Computed values

| formula | system | functional | remark | result |
|---|---|---|---|---|
| P21/c-phase ZrO₂ doped with molybdenum (6.25% of cation sites), charge-balanced by cation vacancies (3.12% of cation sites) | relaxed lattice parameters and positions (zero stress), one Zr₂₉Mo₂O₆₄ SQS, no configurational averaging | r2SCAN+rVV10 | - | lattice angle β 99.2 deg; average volume per cation 34.67 Å³ |
| hydroxyl-terminated α-Al₂O₃(0001) (15.3 μ-OH/nm²) | gain peak (mostly the O-H stretch of hydrogen-bonded OH bonded to two Al and Mo; the higher in wavenumber of 2 such) in the infrared difference spectrum (after less before, reacting groups only, field normal to the surface, 20 cm-1 line width) of the step O-H* + MoOCl4 → O-MoOCl3* + HCl, in-plane cell area of 1.4 nm² | r2SCAN+rVV10 | not checked against measurements; the product may have lower forms | IR intensity increase ΔI per cell, as one line of the same peak height 3.6 km/mol |